* low-quartz SiO$_{2}$ (0001) surface covered with geminal silanols at 9.7 OH groups per nm², etch step (*O)2SiF2 + FNO(g) → (*O)SiF3 + *ONO (FNO breaking the Si-O back bond), 1.44 nm² cell: RPBE//r2SCAN+rVV10 (remark: r2SCAN+rVV10 missed its lab check on barriers; a lower path may exist) energy barrier from the adsorbed reactants to the transition state 1.55 eV, ΔE‡ measured from the separated reactants 1.51 eV, reverse barrier 0.24 eV
* CH$_{3}$-terminated Si(111) (one CH$_{3}$ per top-layer Si), etch step (*Si)3Si(CH3) + HF(g) → (*Si)2SiF(CH3) + *SiH (HF breaking the Si-Si back bond), 1.15 nm² cell: HSE06-D3(BJ)//r2SCAN+rVV10 (remark: r2SCAN+rVV10 missed its lab check on barriers; a lower path may exist) energy barrier from the adsorbed reactants to the transition state 2.57 eV, ΔE‡ measured from the separated reactants 2.43 eV, reverse barrier 2.11 eV
* clean AlN(11$\bar{2}$0) surface, reaction SiH4(g) → SiH3* + H* (dissociative adsorption; SiH3 goes to the N atom and H to the Al atom) at two bonded surface atoms (bare Al and bare N), 1.07 nm² cell: rev-vdW-DF2//r2SCAN+rVV10 (remark: r2SCAN+rVV10 missed its lab check on barriers) activation barrier from the adsorbed state 0.07 eV, apparent barrier referenced to separated reactants -0.68 eV, reverse barrier 0.89 eV
* clean (110) facet of In$_{0.5}$Ga$_{0.5}$As, etch step HF(g) → F (on 1 In) + H (on 1 As) (HF splitting its H-F bond, starting over In and As), 1.46 nm² cell: rev-vdW-DF2//r2SCAN+rVV10 (remark: not checked against measurements; the alloy is an ordered stand-in) energy barrier from the adsorbed reactants to the transition state 0.31 eV, ΔE‡ measured from the separated reactants -0.21 eV, reverse barrier 0.22 eV
* Si(001) 2×1 surface with the first layer replaced by Ge, without co-adsorbates, reaction SnH2* → Sn* + H2(g) (elimination from an adsorbed fragment; the group's H leaves with one of its own H atoms) bridging the two atoms of one dimer (Ge and Ge), 2.36 nm² cell: r2SCAN+rVV10 (remark: not checked against measurements; the surface rearranged as it relaxed) activation barrier from the start of the path 0.84 eV, backward barrier from the adsorbed products 0.88 eV
* YF3(010), ligand transfer F* + Hhfac → hfac* + HF, which hands hfac to a top Y atom (originally bonded to 8 F), 1.66 nm² cell: rev-vdW-DF2//r2SCAN+rVV10 (remark: r2SCAN+rVV10 missed its lab check on barriers) intrinsic activation energy (relative to the adsorbed reactant) 0.64 eV, energy of the TS referenced to the separated reactants -0.26 eV, backward barrier from the adsorbed product state 0.15 eV
* hydroxylated α-Al$_{2}$O$_{3}$(0001) with 15.3 bridging OH/nm², reaction O-H* + O-ZrCl3* → (O)2ZrCl2* + HCl (later ligand exchange; following O-H* + ZrCl4 → O-ZrCl3* + HCl; the grafted Zr is bonded to one O and two OH of the surface), 1.37 nm² cell: RPBE//r2SCAN+rVV10 (remark: r2SCAN+rVV10 missed its lab check on barriers; other bonds change too) ΔE‡ 1.48 eV, barrier for the back reaction out of an intermediate 0.53 eV, energetic span of the reaction path, desorption included (largest rise from any state to a later one) 1.48 eV
* Si(001)-2x1:H, reaction H* + H* → H2(g) (recombinative desorption) at the two atoms of one dimer (Si-H and C-H), 2.36 nm² cell: HSE06-D3(BJ)//r2SCAN+rVV10 (remark: r2SCAN+rVV10 missed its lab check on barriers) ΔE‡ 3.05 eV, backward barrier from the adsorbed products 0.72 eV
* unmodified ($\bar{1}$11) face of monoclinic-phase HfO$_{2}$, ligand transfer O* + NbCl5 → O-NbCl4* + Cl*, which hands Cl to a top Hf atom (originally bonded to 6 O), 1.31 nm² cell: ωB97M-V//r2SCAN+rVV10 (remark: not checked against measurements; a higher saddle may lie on the way) intrinsic activation energy (relative to the adsorbed reactant) 0.40 eV, energy of the TS referenced to the separated reactants -3.27 eV, reverse barrier 0.70 eV
* bare Ru(0001), reaction Br* + H* → HBr (ligand's removal by adsorbed hydrogen; following HBr → Br* + H*), 1.01 nm² cell: r2SCAN+rVV10 (remark: not checked against measurements) ΔE‡ 2.43 eV, barrier for the back reaction out of an intermediate 0.17 eV, energetic span of the reaction path, desorption included (largest rise from any state to a later one) 3.00 eV
* amorphous WO3 with 4.1 OH per nm² (a model of tungsten's native oxide), reaction O-H* + Hf(MeCp)2Me(OMe) → O-Hf(MeCp)2(OMe)* + CH4 (Hf(MeCp)2Me(OMe) = methoxo(methyl)bis(methylcyclopentadienyl)hafnium), 1.46 nm² cell: rev-vdW-DF2//r2SCAN+rVV10 (remark: r2SCAN+rVV10 missed its lab check on barriers; an approximate top, which may be no true saddle; one patch of a glass that a learned potential made) E$_{a}$ from the adsorbed state 0.49 eV, transition-state energy referenced to the reactants at infinite separation -0.68 eV
* non-crystalline Si$_{3}$N$_{4}$ with areal densities of 4.3 fluorine atoms/nm² and 4.3 NH groups/nm², etch step (*N)2SiF2 + HF(g) + H2O(g) → (*N)SiF3 + *NH + H2O(g) (HF breaking the Si-N back bond, with H2O as the proton's relay; once the site has reacted with 1 HF), at the Si that starts bonded to F at 1.58, F at 1.58, N at 1.72 and N at 1.74 Å, whose 1.72 Å bond breaks, 1.16 nm² cell: HSE06-D3(BJ)//r2SCAN+rVV10 (remark: r2SCAN+rVV10 missed its lab check on barriers; its edge-sharing tetrahedra may be unusually reactive; one patch of a glass that a learned potential made; one site of one small amorphous model; the saddle covers only part of the step; the surface is metastable, as it has a lower form) energy barrier from the adsorbed reactants to the transition state 1.29 eV, ΔE‡ measured from the separated reactants 0.19 eV, backward barrier from the surface-bound products 1.57 eV
* clean Pt(111), reaction [C2H3O2]* + MoCl5 → Cl* + [C2H3O2]MoCl4* at a full inhibitor layer of acetic acid (bound by AcOH → C2H3O2* + ½ H2; 7.2 per nm²), 1.67 nm² cell: rev-vdW-DF2//r2SCAN+rVV10 (remark: not checked against measurements; an unconfirmed saddle; the adsorbed precursor is ionized, so this holds only at about one per cell) E$_{a}$ from the adsorbed state 2.79 eV
* otherwise H-saturated Ge(110), reaction Si4H10(g) → Si2H5* + Si2H5* (dissociative adsorption) at two bonded surface atoms (bare Ge and bare Ge), 1.36 nm² cell: RPBE//r2SCAN+rVV10 (remark: r2SCAN+rVV10 missed its lab check on barriers) activation barrier from the adsorbed state 1.02 eV, apparent barrier referenced to separated reactants 1.43 eV, reverse barrier 1.87 eV, overall activation energy, largest rise from any state to a later one 1.43 eV
* clean W(110), reaction MoCp2H2 → MoH(C5H5)2* + H* (MoCp2H2 = bis(cyclopentadienyl)dihydridomolybdenum), 1.13 nm² cell: r2SCAN+rVV10 (remark: this method missed its lab check on barriers; the adsorbed molecule has a nearly broken bond) E$_{a}$ from the adsorbed state 0.40 eV
* Cu$_{2}$O(100) with a bridging OH density of 5.6 nm⁻², as a model of the native oxide on Cu, reaction O-H* + Hf(MeCp)2Me(OMe) → O-Hf(MeCp)2(OMe)* + CH4 (Hf(MeCp)2Me(OMe) = methoxo(methyl)bis(methylcyclopentadienyl)hafnium), 1.43 nm² cell: HSE06-D3(BJ)//r2SCAN+rVV10 (remark: r2SCAN+rVV10 missed its lab check on barriers) E$_{a}$ from the adsorbed state 0.96 eV, transition-state energy referenced to the reactants at infinite separation -0.37 eV
* TiN(111) covered by a complete O layer continuing the N sublattice, with H on one third of the O atoms, reaction O-H* + WF6 → O-WF5* + HF, 0.93 nm² cell: RPBE//r2SCAN+rVV10 (remark: r2SCAN+rVV10 missed its lab check on barriers; crowded by its periodic images; the adsorbed molecule is an ion) E$_{a}$ from the adsorbed state 1.35 eV
* a-MgSiO$_{3}$, reaction Si-O + H2O → Si-OH + H-O of one molecule with one Si-O bond, at one 1.62 Å bond picked as typical, with the attacked Si bonded to 4 O, and the leaving O to 1 Si and 2 Mg at angles of 98° and 130° to the bond: rev-vdW-DF2 on r2SCAN+rVV10 geometries (remark: barely checked against measurements; a learned potential made the glass; other bonds change too; probably about 0.2 eV too low, to judge by coupled cluster on molecules; the search is unsure in glasses with a metal; includes the molecule's move from another atom, where it may react more easily; the attacked bond doesn't fully break) transition-state energy above the molecule's lowest state beside the bond 2.89 eV
* clean Cu(100), reaction MoF6 → MoF5* + F*, 1.01 nm² cell: optB88-vdW//r2SCAN+rVV10 (remark: r2SCAN+rVV10 missed its lab check on barriers) E$_{a}$ from the adsorbed state 1.13 eV, transition-state energy referenced to the reactants at infinite separation -0.22 eV
* strained H/GaN(0001) (ε$_{∥}$ = +3.0%, H-covered away from the active site), reaction NH2* + H* → NH3(g) (recombinative desorption) at two neighbouring top atoms (Ga-NH2 and Ga-H), H on three top atoms in four, 1.11 nm² cell: RPBE//r2SCAN+rVV10 (remark: r2SCAN+rVV10 missed its lab check on barriers) ΔE‡ 1.16 eV, backward barrier from the adsorbed products 0.59 eV, energetic span of the reaction path, desorption included (largest rise from any state to a later one) 1.70 eV
* hydroxylated monoclinic ZrO2(-111), with 4.5 bridging OH per nm², reaction O-H* + HfCp(OMe)3 → O-Hf(C5H5)(OMe)2* + MeOH (HfCp(OMe)3 = (cyclopentadienyl)trimethoxohafnium), 1.33 nm² cell: rev-vdW-DF2//r2SCAN+rVV10 (remark: r2SCAN+rVV10 missed its lab check on barriers; a lower path may exist; includes a rearrangement of the surface) E$_{a}$ from the adsorbed state 1.02 eV
* clean Mo(110), reaction ZnEt* → Zn* + Et* (further dissociation; following ZnEt2 → ZnEt* + Et*; the grafted Zn is bonded to three Mo of the surface), 1.12 nm² cell: rev-vdW-DF2//r2SCAN+rVV10 (remark: not checked against measurements) ΔE‡ 0.29 eV, reverse barrier 0.77 eV
* bixbyite-structure In$_{2}$O$_{3}$(111) fluorinated to 3.4 F per nm², ligand transfer F* + AlCl(CH3)2 → CH3* + AlFCl(CH3), which hands CH3 to a top In atom (originally bonded to 3 O and 3 F), 1.78 nm² cell: rev-vdW-DF2//r2SCAN+rVV10 (remark: r2SCAN+rVV10 missed its lab check on barriers; a higher saddle may lie on the way; the barrier may be largely the molecule's release from another site) intrinsic activation energy (relative to the adsorbed reactant) 1.60 eV, energy of the TS referenced to the separated reactants -0.37 eV, backward barrier from the adsorbed product state 2.25 eV, effective barrier including desorption, defined as the largest rise from any state to a later state 2.58 eV